Calculated properties

Task: estimate the r²SCAN result for H6Mg2Ru (Fm-3m, No. 225) (uniaxial [111] strain of +1%).
Answer: average volume per atom 8 Å³ per atom

Q: What does AM05 give for BaGeLi2SSe2Te (Cm, No. 8)?
A: The average volume per atom is 27 Å³ per atom.